Simulation summary

Q: What does PBEsol give for Al4SiO8 (C2/m, no. 12)?
A: The average electron effective mass is 0.40 m0.

Q: What does PET-OMat-S+D3(BJ) (machine-learned potential) give for BiSbSeTe2 (R3m, no. 160)?
A: The bulk modulus is 44 GPa.

Task: estimate the PET-OMat-S (machine-learned potential) result for AlSc3YN5 (Cm, no. 8).
Answer: atomic volume 11.7 Å3/atom

Q: What does r2SCAN give for a neutral La vacancy defect (Vac_{La}) in NiLaSi (I4_1md, no. 109) (pure-element reservoirs, 30-atom supercell) (remark: doubtful: it includes the strain energy of another functional's geometry)?
A: The E_f is 4.12 eV.

Q: What does r2SCAN give for a neutral Au vacancy defect (Vac_{Au}) in B2 AuMg (32-atom simulation cell)?
A: The average DOS within approximately ±0.4 eV of the Fermi level is 0.268 states/eV per atom.

Q: What does PBEsol give for pyrite-type SnO2 (Pa-3)?
A: The unit-cell edge length a is 5.117 Å.

Q: What does LDA give for NbSi3C4 (P3m1, no. 156)?
A: The average DOS within approximately ±0.4 eV of the Fermi level is 0.316 states/eV per atom.

Task: estimate the PBE result for the (010) surface of CdZn2Se3 (Imm2) (12.5 Å film).
Answer: electron affinity χ 4.35 eV

Q: What does PBE give for 3C-SiC(110) (F-43m, no. 216) (hydrogen-terminated film, 6.2 Å thick)?
A: The ionization potential (IP) is 5.17 eV.

Q: What does PBE+D3(BJ) give for a neutral Se vacancy in TaWS2Se2 (P-6m2) (24-atom cell)?
A: The average nearest-neighbor outward relaxation at the defect site is -0.098 Å and the maximum atomic displacement in the host lattice is 0.130 Å.

Q: What does PBE+D3(BJ) give for a neutral Bi vacancy defect (Vac_{Bi}) (site 2 of 4) in Bi2SbTe3 (P3m1, no. 156) (pure-element reservoirs, 36-atom supercell)?
A: The E_f is 2.07 eV.

Task: estimate the PBE result for AlScO3(11-20) (R3c, no. 161) (5.1 Å slab).
Answer: specific surface energy 1.33 J/m²